PET-MAD-S 1.6 (machine-learned potential) gives Ga5P3As2 (space group R3m, #160) (remark: without LO-TO splitting) a maximum zone-center phonon frequency (no LO-TO splitting) of 374 cm^-1.

HSE06@PBE predicts that Zn5CdSe3Te3 (space group P31m, #157) has a theoretical energy gap of 1.48 eV.

HSE06@PBE gives the (11-20) surface of RbAsF6 (space group R-3) (3.8 Å film) an E_vac − E_CBM of 2.70 eV.

DFT-LDA gives BaMnGe (space group P4/nmm, #129) (remark: doubtful: this method may have relaxed the cell to another structure than the given one) a formation energy of -0.21 eV per atom.